Simulation summary

formula  space group  system  theory  remark  result
amorphous oxide of Ga and Zn in the atomic ratio 1:5  -  O atom (neighbours Zn at 1.80 Å (which has 3 O), Ga at 1.91 Å (4 O), Zn at 2.08 Å (4 O); 2.21 Å from the defect) at an O vacancy (charge +2; the missing O was bonded to 1 Ga and 3 Zn; nearest metals Ga at 2.0 Å, Zn at 2.1 Å, Zn at 2.6 Å, Zn at 2.7 Å and Ga at 3.2 Å)  LAK ΔSCF on r2SCAN geometries  not checked against measurements; a learned potential made the glass; without the cell's charged background, about 0.2 eV higher per unit of positive charge  ΔBE(O 1s) relative to the O mean in the defect-free film 0.91 eV
clean Pd(111)  -  O atom (bonded to C, and to Pd of the surface; accepting an H bond from O) of intact adsorbed acetylacetone (enol), surface coverage 0.95 nm⁻²  PBEsol ΔSCF on r2SCAN+rVV10 geometries  not checked against measurements  core-level O 1s binding-energy shift (relative to O bonded to C in gaseous Hacac, after adding the adsorbate-free surface's work function) -1.51 eV
amorphous oxide with a metal composition of In:Ga:Zn = 1:4:1  -  O atom (neighbours Ga at 1.83 Å (which has 4 O), Ga at 1.99 Å (5 O), Zn at 2.09 Å (4 O); 3.23 Å from the defect) at an O vacancy (charge 0; the missing O was bonded to 2 Ga and 1 Zn; nearest metals Zn at 1.3 Å, Ga at 1.5 Å, Ga at 2.9 Å, Ga at 3.2 Å and Ga at 3.3 Å)  r2SCAN ΔSCF  not checked against measurements; a learned potential made the glass  ΔBE(O 1s) relative to the O mean in the defect-free film -0.43 eV
hydroxylated α-Al$_2$O$_3$(1$\bar{1}$02) (4.1 terminal OH/nm², 4.1 bridging OH/nm²)  -  O atom (in C5H7O2; bonded to C, and to Al of the surface; accepting an H bond from O; O-C 1.28 Å, O-surface Al 1.86 Å) of reacted acetylacetone (enol) (split into C5H7O2 (on Al) and H (on O)), surface coverage 0.82 nm⁻²  r2SCAN ΔSCF on r2SCAN+rVV10 geometries  not checked against measurements; other products may be lower  O 1s binding energy shift relative to O bonded to C in gas-phase acetylacetone -0.27 eV; initial-state part of the O 1s shift (relative to O bonded to C in gaseous Hacac) 0.71 eV; screening contribution to the O 1s CLS vs. O bonded to C in gas-phase acacH -0.98 eV
In$_2$O$_3$ in the amorphous state  -  O atom (neighbours In at 2.17 Å (which has 6 O), In at 2.18 Å (6 O), In at 2.29 Å (6 O), In at 2.37 Å (6 O)), defect-free, melt-quenched sample 5  r2SCAN ΔSCF  not checked against measurements; a learned potential made the glass  ΔBE(O 1s) relative to the O mean in the defect-free film -0.59 eV
Mo(110)-(2×1) with 0.5 ML of O in threefold hollow sites  -  O atom (bonded to C and Si; one of 2 alike) of intact adsorbed Si(OEt)4, surface coverage 0.89 nm⁻²  RPBE ΔSCF on r2SCAN+rVV10 geometries  not checked against measurements; at best metastable, as a reacted form is lower; the hole is probably overscreened in this small cell  core-level O 1s binding-energy shift (relative to O bonded to C and Si in gaseous Si(OEt)4, after adding the adsorbate-free surface's work function) 0.16 eV
amorphous oxide with a metal composition of In:Ga:Zn = 2:1:3  -  O atom (neighbours Zn at 1.98 Å (which has 4 O), Zn at 2.00 Å (5 O), Zn at 2.08 Å (4 O), In at 2.18 Å (5 O); 2.71 Å from the defect) at an O vacancy (charge +2; the missing O was bonded to 2 In and 1 Zn; nearest metals Zn at 2.3 Å, In at 2.3 Å, In at 2.8 Å, In at 3.1 Å and In at 3.2 Å)  LAK ΔSCF on r2SCAN geometries  not checked against measurements; a learned potential made the glass; without the cell's charged background, about 0.2 eV higher per unit of positive charge  ΔBE(O 1s) relative to the O mean in the defect-free film -0.20 eV
cubic Y$_2$O$_3$  Ia$\bar{3}$  silicon-silicon pair (Si$_\text{Y}$–Si$_\text{Y}$), charge +2, on the Y site with 6 O at 2.25 to 2.33 Å, atom: O with 1 Si at 1.69 Å and 3 Y at 2.43 to 2.54 Å, 1.7 Å from the defect  HSE06 ΔSCF on r2SCAN geometries  such values missed their lab check  O 1s core-level shift relative to the perfect crystal 1.68 eV
amorphous oxide of In and Ga in the atomic ratio 3:1  -  O atom (neighbours In at 2.13 Å (which has 5 O), In at 2.17 Å (6 O), In at 2.33 Å (4 O), In at 2.33 Å (6 O); 2.11 Å from the defect) at an O vacancy holding one H (charge -1; as H on metal; the missing O was bonded to 3 In and 1 Ga; nearest metals In at 1.9 Å, In at 2.0 Å, Ga at 2.1 Å, In at 2.7 Å and Ga at 3.7 Å)  LAK ΔSCF on r2SCAN geometries  not checked against measurements; a learned potential made the glass; it may ionize in a larger cell; metals trap two of the electrons, and in HSE06 such forms are almost never as stable as charge +1; without the cell's charged background, about 0.2 eV higher per unit of positive charge  ΔBE(O 1s) relative to the O mean in the defect-free film -0.29 eV
a-SiO$_2$/a-InGaZnO$_4$ stack  -  O atom (bonded to 1 H at 1.02 Å, 1 Si at 1.67 Å and 1 In at 2.20 Å; bonded to the added H; 1.7 Å into the amorphous SiO2 from the interface) at an O vacancy with added H (charge +1; 1.3 Å into the amorphous SiO2 from the interface) in a stack  r2SCAN ΔSCF on HSE06 geometries  atoms' shifts narrowly missed their lab check; one small model of the interface; includes a wider rearrangement of the stack; atoms move off their sites; the passivant doesn't stay bonded at the defect; a lower structure may be missing; includes this model's interface dipole  ΔBE(O 1s) vs. the interior mean of defect-free amorphous InGaZnO$_4$ 2.48 eV
amorphous Ta$_2$O$_5$ film with TiN(001) top and bottom electrodes and 5.2 × 10¹⁴ cm⁻² of extra oxygen  -  added O atom (bonded to 2 Ti at 1.82 to 1.95 Å and 1 Ta at 2.18 Å; 1.8 Å into the amorphous Ta2O5 from the electrode's outer plane) at interstitial O (1.8 Å into the amorphous Ta2O5 from the electrode's outer plane) in a stack  PBEsol ΔSCF on r2SCAN geometries  atoms' shifts narrowly missed their lab check; one small model of the interface; includes a wider rearrangement of the stack; the shift's zero is unsure by a few tenths of an eV  ΔE$_B$(O 1s) relative to the mean E$_B$ 3 to 5.5 Å from the metal in amorphous Ta$_2$O$_5$ without the defect -0.46 eV; frozen-orbital (initial-state) contribution to the O 1s BE shift relative to the mean line of defect-free amorphous Ta$_2$O$_5$ at 3–5.5 Å from the metal 0.25 eV; O 1s ΔBE, final-state part (ref. mean line 3–5.5 Å from the metal in defect-free a-Ta$_2$O$_5$) -0.71 eV
clean (0001) surface of β-Si$_3$N$_4$  -  O atom (in OH; bonded to H, and to Si of the surface; donating an H bond to N) of reacted HCOOH (split into OH (on Si) and CHO (on N and Si)), surface coverage 0.67 nm⁻²  HSE06 ΔSCF on r2SCAN+rVV10 geometries  not checked against measurements; the surface is metastable, as it has a lower form; other products may be lower  ΔE$_B$(O 1s) referenced to gas-phase HCOOH (O bonded to H and C) -3.30 eV
amorphous HfO2 on amorphous InGa3Zn2O8  -  O atom (bonded to 2 Ga at 1.96 to 1.99 Å, 1 In at 2.07 Å and 1 Zn at 2.15 Å; 4.0 Å from the defect's centre; 2.6 Å into the amorphous InGa3Zn2O8 from the interface) at an O vacancy with 2 N in place of 2 O beside it (charge 0; 0.2 Å into the amorphous InGa3Zn2O8 from the interface) in a stack  PBEsol ΔSCF on HSE06 geometries  atoms' shifts narrowly missed their lab check; one small model of the interface; includes a wider rearrangement of the stack; atoms move off their sites  ΔBE(O 1s) vs. the interior mean of defect-free amorphous InGa$_3$Zn$_2$O$_8$ 0.07 eV; initial-state component of the O 1s binding-energy shift, referenced to the average peak position inside the pristine a-InGa$_3$Zn$_2$O$_8$ 0.17 eV; O 1s binding energy shift arising from final-state effects, relative to the average line inside the amorphous InGa$_3$Zn$_2$O$_8$ in the absence of the defect -0.10 eV
hydroxylated monoclinic HfO2(001), with 7.6 bridging OH per nm²  -  O atom (bonded to H and O; accepting an H bond from O, donating an H bond to O) of intact adsorbed H2O2, coverage 0.95 per nm²  r2SCAN ΔSCF on r2SCAN+rVV10 geometries  not checked against measurements; less sure, as electrons probably drifted into a level that the hole pulls down  O 1s core-level shift (CLS) referenced to the O with H and O as bonded neighbors in isolated gas-phase H$_2$O$_2$ -2.43 eV; ΔE$_{final}$ O 1s vs. O bonded to H and O in H$_2$O$_2$ vapour -2.82 eV
hexagonal La$_2$O$_3$ with a bare (0001) surface  -  surface O atom (bonded to 3 La, and to N of the adsorbate; 0.6 Å above the adsorbate-free surface's top heavy atom) beside reacted NF3 (split into NO (with O from the slab, on La and O) and 3 × F (on La)), surface coverage 0.83 nm⁻²  r2SCAN ΔSCF on r2SCAN+rVV10 geometries  its lab check passed, but had no case like this; the substrate's O line converged slowly; other products may be lower; a little less sure, as it converged slowly  ΔE$_B$(O 1s) relative to the substrate line 3.65 eV; final-state component of the O 1s CLS (referenced to the substrate line) 0.90 eV
W(110)/m-HfO$_2$(010)/W(110) stack with 5.6 extra O atoms per nm²  -  O atom (bonded to 2 Hf at 1.95 to 1.99 Å and 1 W at 2.15 Å; 2.0 Å from the defect's centre; 2.2 Å into the monoclinic HfO2(010) from the electrode's outer plane) at an O vacancy (3.9 Å into the monoclinic HfO2(010) from the electrode's outer plane) in a stack  r2SCAN ΔSCF  atoms' shifts narrowly missed their lab check; one small model of the interface; includes a wider rearrangement of the stack; the shift's zero is unsure by a few tenths of an eV  O 1s XPS chemical shift relative to the average binding energy 3–5.5 Å from the metal electrode in defect-free monoclinic HfO$_2$(010) -0.27 eV